gas-phase dissociative ionization e⁻ + ZrCl2(OMe)2 → ZrCl(OMe)2⁺ + Cl + 2 e⁻; CCSD(T)//ωB97X-D3(BJ) (remark: not checked against measurements); thermochemical threshold energy at 0 K: 11.58 eV